Calculated properties

ordered Sn0.75Si0.25O2 in C2, no. 5
functional: vdW-DF2
excess enthalpy over a mechanical mixture of I-4 SnO2 and I-4 SiO2: 13.24 meV per atom